MnSi2TiY2 (space group P-4m2, No. 115) | r2SCAN | Y local moment: -0.23 μ_B | Ti local moment: -0.97 μ_B | Mn local moment: 3.43 μ_B
Fe2Zn (space group I41/amd, No. 141) | r2SCAN | Zn local moment: -0.09 μ_B